* bixbyite In2O3 (Ia-3), Se on O's site, charge +1, spin 1/2, about C1 symmetry, nucleus: Se with 1 O at 2.36 Å and 4 In at 2.42 to 2.90 Å, part of the defect and with the most spin: HSE06 (remark: this charge is never the stable one) ∫(ρ↑ − ρ↓) dV over the atom's Voronoi cell 0.414 electrons, PAW-sphere s spin population of the atom 0.017 electrons, p contribution to the site's PAW-sphere spin magnetisation 0.271 electrons, d-projected spin magnetization within the atom's PAW sphere 0.004 electrons
* cubic Y2O3 (Ia-3), N on O's site next to a vacancy of Y, charge -3, spin 1/2, on the Y site with 6 O at a mean 2.28 Å, about C1 symmetry, nucleus: Y with 1 N at 2.23 Å and 5 O at 2.23 to 2.43 Å, 2.23 Å from the atom with the most spin: r2SCAN on HSE06 geometries ∫(ρ↑ − ρ↓) dV over the atom's Voronoi cell -0.001 electrons
* 4H-SiC (P6₃mc), F dopant on a C site neighboring a Ga dopant on a Si site, 4H polytype, charge +1, spin 1/2, on the hexagonal site of Si and the quasi-cubic site of C, about C1 symmetry, nucleus: Si with 4 C at 1.84 to 1.90 Å, 3.14 Å from the atom with the most spin: DD-PBE0 on HSE06 geometries (remark: this charge is never the stable one) ∫(ρ↑ − ρ↓) dV over the atom's Voronoi cell 0.016 electrons
* ZrSiO₄ (I4₁/amd), N dopant on an O site neighboring a P dopant on a Si site, charge -1, spin 1/2, about C1 symmetry, nucleus: Si with 4 O at 1.61 to 1.63 Å, 3.68 Å from the atom with the most spin: HSE06 (remark: this charge is never the stable one) ∫(ρ↑ − ρ↓) dV over the atom's Voronoi cell 0.005 electrons, p contribution to the site's PAW-sphere spin magnetisation 0.002 electrons, d-projected spin magnetization within the atom's PAW sphere 0.002 electrons